First-principles data

GaPtZr (P$\bar{6}$2m), r2SCAN structure by HSE06 + Boltzmann transport with a constant mean free path (remark: the same calculation in r2SCAN missed its lab check; so anisotropic that a polycrystal's value can lie far from the mean; numerically unsure, as it hardly conducts in one direction) → single-band carrier concentration at 295 K from the absolute value of the mean R$_{H}$ 0.867 ×10²² cm⁻³
ReTi$_{2}$B$_{2}$ (P4/mbm), r2SCAN structure by LAK + Boltzmann transport with a constant mean free path (remark: the same calculation in r2SCAN missed its lab check; so anisotropic that a polycrystal's value can lie far from the mean) → single-band carrier concentration at 295 K from the absolute value of the mean R$_{H}$ 4.21 ×10²² cm⁻³, ratio of Hall mobility to mean free path (in nm) at 295 K 0.790 cm2/V·s